Calculated properties

r2SCAN+rVV10 predicts that AsTeI (P3m1) has a formation energy of -0.12 eV/atom.

r²SCAN gives Mn2FeZn (P4/nmm) a formation energy of 0.01 eV/atom.